Calculated properties

When Sc3CdN (Pm-3m) is calculated with r²SCAN, the cell volume per atom is 17.7 Å3/atom. When NH4FeS2O8 (No. 146) is calculated with r²SCAN+U+rVV10, the modulus of rigidity (G) is 30 GPa and the E is 71 GPa. When the (110) facet of Ni3Ti7 (No. 123) (no spin) is calculated with r²SCAN, the electron work function is 3.95 eV. We ran r²SCAN on bismuth trifluoride (BiF3) (No. 62) and found that its mass per unit volume is 7.94 g/cm^3, its signed distance to the hull of all other phases (positive above) is -314 meV/atom and its cohesive energy of the solid is 3.84 eV per atom. When BiF3 (phase not stated) is measured, the density is 8.3 g/cm³ and the cohesive energy is 3.47 eV per atom (heats of formation). When NiCo3 (No. 221) is calculated with r²SCAN+rVV10, the magnetic moment per atom is 1.56 μB/atom. We ran r²SCAN on Ga2Ra3O5F2 (No. 139) and found that its mass per unit volume is 8.28 g/cm^3, its signed distance to the hull of all other phases (positive above) is 99 meV/atom and its cohesive energy of the solid is 4.95 eV per atom. We ran the RPA on the volume (on r²SCAN's orbitals) on Zn2CdMgSe4 (No. 121) and found that its volume in the random-phase approximation is 24.89 Å3/atom. We ran HSE06 on Ag3AsS4 (I-42m) and found that its calculated direct gap Eg^dir is 1.63 eV, its calculated band gap in the presence of spin-orbit coupling is 1.57 eV, its mass per unit volume is 4.73 g/cm^3 and its signed distance to the hull of all other phases (positive above) is 11 meV/atom. When AuFe4Nb (No. 216) is calculated with r²SCAN, the modulus of rigidity (G) is 75.7 GPa and the E is 196 GPa. We ran r²SCAN+U on Ni2La2O5 (No. 15) and found that its modulus of rigidity (G) is 41 GPa and its E is 111 GPa. We ran r²SCAN on the (11-22) surface of Ba3Ta4O12 (P-6m2) and found that its surface energy per unit area is 1.00 J m-2. We ran r²SCAN on Sr2CeNb2N6 (I4/mmm) and found that its bulk modulus is 149 GPa. We ran r²SCAN on Ga2TeSe2 (No. 109) and found that its magnetic moment per atom is 0.00 μB/atom. When BeMgSe2 (No. 122) is calculated with G₀W₀@r²SCAN, the calculated Eg,dir − Eg (G0W0, no excitonic effects) is 0.00 eV. We ran r²SCAN on the (100) facet of IrSnTe (No. 14) and found that its VBM depth below vacuum is 5.06 eV. When the (20-21) facet of Sc4SbS3 (No. 194) is calculated with r²SCAN, the surface energy per unit area is 0.99 J m-2. We ran GW (G₀W₀@r²SCAN) on Y2Se3O10 (No. 15) and found that its calculated VBM–CBM gap is 7.12 eV. When MgPt2Si2 (C2/m) is calculated with r²SCAN, the magnetic moment per atom is 0.00 μB/atom. We ran r²SCAN+U on Ba2V2O7 (P-1) and found that its modulus of rigidity (G) is 21 GPa and its E is 56 GPa. When the (10-11) surface of Fe3Sn2 (R-3m) is calculated with PBEsol, the electron work function is 4.60 eV. We ran HSE06 on VHfO4 (No. 13) and found that its calculated VBM–CBM gap is 2.78 eV. We ran r²SCAN+rVV10 on brownmillerite dicalcium aluminate and found that its formation energy from the elements is -3.36 eV per atom. In experiments on Ca2Al2O5 (phase not stated), the formation enthalpy is -707 kcal/mol (298 K). We ran optB86b-vdW on Nb5Se2 (I4/mmm) and found that its magnetic moment per atom is 0.00 μB/atom. We ran r²SCAN on ScRbO2 (No. 194) and found that its modulus of rigidity (G) is 63 GPa and its E is 158 GPa.